DFT results

PBEsol on HSE06 geometries run on monoclinic ZrO2 (space group P21/c), Nb on Zr's site next to Si on Zr's site, charge 0, spin 1/2, about C1 symmetry, nucleus: O with 1 Si at 1.68 Å, 2 Zr at 2.36 to 2.82 Å and 1 Nb at 2.51 Å, 2.51 Å from the atom with the most spin finished: ¹⁷O Fermi contact term = -2.43 MHz, ¹⁷O anisotropic hfi parameter (A∥ − a)/2 = -1.64 MHz, ¹⁷O CQ = -4.83 MHz, atomic spin population (Voronoi partitioning) = 0.015 electrons
HSE06 run on α-aluminium oxide (space group R-3c), defect pair of a zinc atom occupying an aluminum lattice site and an interstitial copper atom, charge +1, spin 1/2, about C1 symmetry, nucleus: O with 3 Al at 1.86 to 2.07 Å, 1 Cu at 1.95 Å and 1 Zn at 2.13 Å, 1.95 Å from the atom with the most spin finished: ¹⁷O Fermi contact term = -34.8 MHz, ¹⁷O anisotropic hfi parameter (A∥ − a)/2 = -15.4 MHz, atomic spin population (Voronoi partitioning) = 0.080 electrons, s contribution to the site's PAW-sphere spin magnetisation = 0.005 electrons, p-orbital spin population in the atom's PAW sphere = 0.070 electrons
PBEsol on HSE06 geometries run on monoclinic hafnium dioxide (space group P21/c), defect pair of an indium atom occupying a hafnium lattice site and a lanthanum atom occupying a hafnium lattice site, charge -1, spin 1/2, about C1 symmetry, nucleus: O with 1 Hf at 2.06 Å, 1 In at 2.08 Å, 1 O at 2.12 Å and 1 La at 2.35 Å, 2.12 Å from the atom with the most spin (remark: this charge is never the stable one) finished: ¹⁷O Fermi contact term = -41.2 MHz, ¹⁷O anisotropic hfi parameter (A∥ − a)/2 = -66.0 MHz, ¹⁷O CQ = -5.79 MHz, atomic spin population (Voronoi partitioning) = 0.415 electrons
r2SCAN on HSE06 geometries run on HfZrO4 (space group Pc), F on O's site next to Y on Hf's site, polar orthorhombic phase, Hf and Zr in alternate (001) planes, charge +1, spin 1/2, on the O site with 2 Hf and 1 Zr at a mean 2.11 Å, about C1 symmetry, nucleus: O with 2 Zr at 2.12 to 2.17 Å, 1 O at 2.35 Å and 1 Y at 2.35 Å, with the most spin (remark: a lower, rearranged state exists; in a test radical the isotropic part was over 25% off the all-electron value) finished: ¹⁷O Fermi contact term = -77.9 MHz, ¹⁷O anisotropic hfi parameter (A∥ − a)/2 = -86.1 MHz
DD-PBE0 on HSE06 geometries run on β-Ga2O3 (space group C2/m), S on O's site next to a vacancy of Ga, charge 0, spin 1/2, on the Ga site with 4 O at a mean 1.84 Å and the O site with 3 Ga at a mean 1.87 Å, about C1 symmetry, nucleus: O with 1 S at 1.60 Å and 1 Ga at 2.02 Å, 1.6 Å from the atom with the most spin (remark: a lower, rearranged state exists) finished: ¹⁷O Fermi contact term = -22.1 MHz, ¹⁷O anisotropic hfi parameter (A∥ − a)/2 = -21.2 MHz, ¹⁷O CQ = -10.3 MHz, atomic spin population (Voronoi partitioning) = 0.115 electrons
HSE06 run on α-quartz silicon dioxide, defect pair of a sulfur atom occupying an oxygen lattice site and an interstitial hydrogen atom, charge 0, spin 1/2, about C1 symmetry, nucleus: O with 2 Si at 1.61 Å, 2.57 Å from the atom with the most spin (remark: this charge is never the stable one) finished: ¹⁷O Fermi contact term = -7.38 MHz, ¹⁷O anisotropic hfi parameter (A∥ − a)/2 = -3.28 MHz, ¹⁷O CQ = -5.57 MHz, η = 0.22, atomic spin population (Voronoi partitioning) = 0.018 electrons, s contribution to the site's PAW-sphere spin magnetisation = 0.001 electrons
DD-PBE0 on HSE06 geometries run on hafnium orthosilicate (space group I41/amd), defect pair of a lanthanum atom occupying a hafnium lattice site and a vacant oxygen site, charge -2, spin 1/2, about Cs symmetry, nucleus: O with 1 Si at 1.62 Å, 1 Hf at 2.08 Å and 1 La at 2.48 Å, 5.16 Å from the atom with the most spin, mean of 2 alike finished: ¹⁷O Fermi contact term = -9.15 MHz, ¹⁷O anisotropic hfi parameter (A∥ − a)/2 = -2.17 MHz, ¹⁷O CQ = -3.98 MHz, atomic spin population (Voronoi partitioning) = 0.028 electrons